{"compound": "Bi₂Te₂S", "space_group": "R3m", "method": "r2SCAN+rVV10", "mass per unit volume [g cm⁻³]": 7.39, "formation energy ΔEcp relative to the most competing phases [meV per atom]": 53, "energy of cohesion [eV/atom]": 2.92, "expt.": "Bi2Te2S (tetradymite, R-3m): density 7.4 g/cm³"}
{"compound": "potassium yttrium palladium arsenide (KYPd₂As₂)", "space_group": "P6₃/mmc", "method": "r²SCAN", "mass per unit volume [g cm⁻³]": 5.86, "energy of cohesion [eV/atom]": 4.06, "total density of states (TDOS) at EF [per eV per atom]": 0.619}
{"compound": "RuP₂S₂", "space_group": "Cmce", "method": "r²SCAN", "mass per unit volume [g cm⁻³]": 4.59, "formation energy ΔEcp relative to the most competing phases [meV per atom]": 189, "energy of cohesion [eV/atom]": 4.16}
{"compound": "tantalum tungsten telluride (TaWTe)", "space_group": "P4/nmm", "method": "r2SCAN+rVV10", "mass per unit volume [g cm⁻³]": 13.21, "formation energy ΔEcp relative to the most competing phases [meV per atom]": 215, "energy of cohesion [eV/atom]": 6.47, "total density of states (TDOS) at EF [per eV per atom]": 0.47}